- clean Pt(111), one impact of a neutral 14.3 eV Xe atom, θi = 45° from the normal, impact parameters b1 = 1.84 Å and b2 = 1.91 Å (both top-layer Pt), Ts = 0 K, depth = 0 at the topmost host atom, negative above: r2SCAN molecular dynamics (remark: one trajectory, not a mean) change in potential energy ΔU at t = 90.2 fs 3.72 eV, change in potential energy ΔU at t = 108.2 fs 4.43 eV, change in potential energy ΔU at t = 116.3 fs 4.80 eV, change in potential energy ΔU at t = 129.3 fs 3.60 eV, change in potential energy ΔU at t = 170.5 fs 3.76 eV, change in potential energy ΔU at t = 210.8 fs 4.47 eV